First-principles data

## MgCu2 (P63/mmc)
HSEsol results
density of states within about 0.4 eV of the Fermi energy: 0.290 states/eV per atom

## bcc V
optB88-vdW results
density of states within about 0.4 eV of the Fermi energy: 1.661 states/eV per atom

## Ga₃RhSc₂ (P6₃/mmc)
r2SCAN+D3(BJ) results
remark: doubtful: the average over energy may be far from the value at the Fermi level itself, and can even change the other way
density of states within about 0.4 eV of the Fermi energy: 0.538 states/eV per atom

## V15Ru (Pm-3m), neutral V vacancy (site 4 of 4), 32-atom cell
LDA results
density of states within about 0.4 eV of the Fermi energy: 1.389 states/eV per atom

## Al₆CuPt₃ (P3m1), neutral Bᵢ, 40-atom simulation cell
r²SCAN results
density of states within about 0.4 eV of the Fermi energy: 0.174 states/eV per atom

## Pt3Al (I4/mcm), W substituting for Pt (site 1 of 2), 1 in 24
rev-vdW-DF2 results
density of states within about 0.4 eV of the Fermi energy: 0.513 states/eV per atom

## CaIn₂Pd₄Y (P6̄m2), W_Ca, 1 out of 4
r²SCAN results
density of states within about 0.4 eV of the Fermi energy: 0.520 states/eV per atom

## Mg5Ta3N8 (R-3m), neutral Mg vacancy (site 1 of 3), 32-atom cell
SCAN+rVV10 results
density of states within about 0.4 eV of the Fermi energy: 0.017 states/eV per atom

## alpha-Si₃Ta₅
LDA results
density of states within about 0.4 eV of the Fermi energy: 0.370 states/eV per atom

## Mg₇YZn₅ (C2), Ga_Zn (12-fold site), 1 out of 10
r²SCAN results
density of states within about 0.4 eV of the Fermi energy: 0.287 states/eV per atom

## AlHf₂N (R3̄m), neutral Vac_Hf, 28-atom simulation cell
PBEsol results
density of states within about 0.4 eV of the Fermi energy: 0.344 states/eV per atom

## RhAu2Bi4 (C2/m), neutral Bi vacancy (site 1 of 3), 28-atom cell
HSEsol results
density of states within about 0.4 eV of the Fermi energy: 0.435 states/eV per atom